Computed values

barium antimonate (P-31m) by r²SCAN+rVV10 → formation energy -2.13 eV/atom
B2MnTa2 (P4/mbm) by r²SCAN → formation energy -0.70 eV/atom
Cd4Se3Te (I-42m) by r²SCAN → formation energy -0.71 eV/atom
Fe64InSi63 (Pm-3m) by r²SCAN → formation energy -0.25 eV/atom
Bi3SbS6 (P-1), no spin by r²SCAN+rVV10 → formation energy -0.39 eV/atom
C16Si15W (I-43m) by r²SCANh → formation energy -0.17 eV/atom
Ag18CuN6Se5O18 (P3) by r²SCAN → formation energy -0.02 eV/atom
GaHS2 (Pca21) by r²SCAN+rVV10 → formation energy -0.56 eV/atom
Mn15Sb16Sr8Y (Cm) by r²SCAN+rVV10 → formation energy -0.67 eV/atom
SbSe3Sr (P212121) by r²SCAN+rVV10 → formation energy -1.13 eV/atom
GdZn2 (Imma) by r²SCAN → formation energy -0.41 eV/atom
spinel CuRh2S4 (Fd-3m) by r²SCAN+rVV10 → formation energy -0.58 eV/atom